{"formula": "c-Ge (Fd-3m) at a substitutional O doping level of 6.8×10²⁰ cm⁻³ (atomic fraction 1.56%)", "case": "periodic array of neutral dopants, at the undoped r2SCAN lattice, site symmetry mm2, no spin-orbit coupling, conduction band edge taken at L", "xc": "LAK on r²SCAN geometries", "remark": "not checked against measurements; another form is close in energy, and other methods may prefer it", "shift on doping of the fourth-lowest level into which the valence band edge splits [eV]": 0.492, "spectral weight of the fourth-lowest level into which the valence band edge splits [%]": 16}
{"formula": "substitutionally Ce-doped Zn2SnO4 (P4122) (6.25% of Zn sites, 1.5×10²¹ cm⁻³)", "case": "periodic array of neutral dopants, site beside 4 O, at the undoped r2SCAN lattice, site symmetry 2, no spin-orbit coupling", "xc": "TASK on r²SCAN geometries", "remark": "not checked against measurements", "shift on doping of the fourth-lowest level into which the valence band edge splits (minority spin) [eV]": 0.000, "spectral weight of the fourth-lowest level into which the valence band edge splits (minority spin) [%]": 41}
{"formula": "substitutionally Ta-doped Zn2SnO4 (P4122) (6.25% of Zn sites, 1.5×10²¹ cm⁻³)", "case": "periodic array of neutral dopants, site beside 6 O, at the undoped r2SCAN lattice, site symmetry 1, no spin-orbit coupling", "xc": "DFT (r2SCAN)", "remark": "not checked against measurements; its carriers are neither clearly free nor bound", "shift on doping of the fourth-lowest level into which the valence band edge splits (majority spin) [eV]": 0.000, "spectral weight of the fourth-lowest level into which the valence band edge splits (majority spin) [%]": 32}
{"formula": "2H-MoTe2:Ti (P63/mmc, [Ti] = 5.4×10²⁰ cm⁻³, 4.17% of Mo sites)", "case": "bulk layered crystal, periodic array of neutral dopants, at the undoped r2SCAN+rVV10 lattice, site symmetry mm2, no spin-orbit coupling", "xc": "LAK on r²SCAN+rVV10 geometries", "remark": "not checked against measurements; another form is close in energy, and other methods may prefer it", "shift on doping of the fourth-lowest level into which the valence band edge splits (minority spin) [eV]": 0.323, "spectral weight of the fourth-lowest level into which the valence band edge splits (minority spin) [%]": 43}